Computed values

CaCdZn10 (space group P6/mmm) by PBE -> density of states within about 0.4 eV of the Fermi level 0.368 states/eV per atom